Simulation summary

Formula; Symmetry; System; Functional; Theoretical band gap [eV]; experimental value
B2 TiFe (110) surface; -; film thickness 12.4 Å; r2SCAN+rVV10; 0.00; bulk TiFe (CsCl type, Pm-3m): band gap = 0 eV (a metal, no gap)
InGaP2; Pmn21; (110) surface, 3.6 Å film; PBE0@PBE; 1.49; bulk Ga0.5In0.5P (alloy, F-43m): band gap = 1.9 eV (298 K, direct, random alloy (disordered Ga/In))